First-principles data

Task: estimate the DFT-LDA result for a two-dimensional (2D) nanosheet of arsenic (As) (Cmce) (3L).
Answer: electron affinity χ 4.4 eV